We ran r²SCAN on EuHfF7 [P2_1, No. 4] and found that its mass density is 5.37 g/cm³, its energy relative to competing phases is 18 meV per atom and its cohesive energy (E_coh) is 5.66 eV/atom.

We ran r²SCAN+D4 on LiCdBi [F-43m, No. 216] and found that its mass density is 6.99 g/cm³, its energy relative to competing phases is 46 meV per atom and its density of states at the Fermi level is 0.02 per eV per atom.

When Sr2SnWO6 [P-62c, No. 190] is calculated with r²SCAN, the mass density is 7.24 g/cm³, the energy relative to competing phases is 191 meV per atom and the cohesive energy (E_coh) is 5.67 eV/atom.

We ran r²SCAN on ordered Ba0.6Ca0.4O [P-3m1, No. 164] and found that its mass density is 5.36 g/cm³, its energy relative to competing phases is 111 meV per atom and its cohesive energy (E_coh) is 5.28 eV/atom.

We ran r²SCAN on CaSO4 (calcium sulfate) [P-3, No. 147] and found that its mass density is 2.24 g/cm³, its energy relative to competing phases is 120 meV per atom and its cohesive energy (E_coh) is 5.01 eV/atom. In the lab, CaSO4 (Cmcm) shows a cohesive energy of 4.9883 eV per atom (298.15 K, enthalpy of atomisation at 298 K). In the lab, CaSO4 (anhydrite, Cmcm) shows a density of 2.9 g/cm³ (given as specific gravity).

When Bi2O2(SO3) [Pnma, No. 62] is calculated with r²SCAN+rVV10, the mass density is 7.90 g/cm³, the energy relative to competing phases is 103 meV per atom and the cohesive energy (E_coh) is 4.18 eV/atom.

When Al5BiP4 [Pm, No. 6] is calculated with r²SCAN+rVV10, the mass density is 3.61 g/cm³, the energy relative to competing phases is 51 meV per atom, the cohesive energy (E_coh) is 4.08 eV/atom and the density of states at the Fermi level is 0.09 per eV per atom.

When Ti2Mn3Ga [P6_3/mmc, No. 194] is calculated with PBEsol, the mass density is 7.17 g/cm³, the energy relative to competing phases is 1 meV per atom and the density of states at the Fermi level is 0.67 per eV per atom.